Computed values

Ga3 Ti4 in P6/mmm, No. 191 was studied in r²SCAN, harmonic, where its lowest optical phonon at Γ (negative if imaginary) by r2SCAN equals 130 cm⁻¹, its highest phonon at Γ without the LO shift by r2SCAN equals 336 cm⁻¹, its lowest phonon among the waves that double the cell (negative if imaginary) by r2SCAN equals 102 cm⁻¹, its most imaginary phonon (negative, or 0 if there is none) by r2SCAN equals 0 cm⁻¹, its top of the phonon spectrum by r2SCAN equals 339 cm⁻¹ and its mean phonon frequency by r2SCAN equals 204 cm⁻¹. Within r²SCAN+U, Co2 Ni2 O5 Zn1 in R$\bar{3}$m, No. 166 is found to have a density of 6.67 g/cm³ and an energy above competing phases of 26 meV/atom. Within r²SCAN+U, Co1 K3 O4 in I$\bar{4}$2m, No. 121 (remark: the crystal is unstable) is found to have an energy to give off O2 of -2.12 eV per molecule. ordered Zr$_{0.5}$Ti$_{0.5}$Be$_{2}$ in F$\bar{4}$3m, No. 216 was studied in DFT-r2SCAN, where its net magnetic moment equals 0.40 μB per atom.